Calculated properties

| formula | case | method | remark | lower limit of the transition-state imaginary vibrational frequency [cm^-1] |
|---|---|---|---|---|
| α-cristobalite SiO2(101) surface with 4.9 single silanol groups/nm² | reaction O-H* + Si(OMe)4 → O-Si(OMe)3* + MeOH (first ligand exchange), 1.63 nm² cell | r2SCAN+rVV10 | - | 875 |
| Ge(110):H (1 H per top Ge) | etch step Cl2(g) → Cl (on a further Ge) + Cl (on the site's own Ge and its neighbour Ge), with the surface's Ge-Ge and Ge-Ge (the named bond) parted (the first reaction of Cl2 near the Ge-Ge chain bond of (*Ge)(*GeH)2GeCl), 1.36 nm² cell | r2SCAN+rVV10 | so low a frequency is only rough | 74 |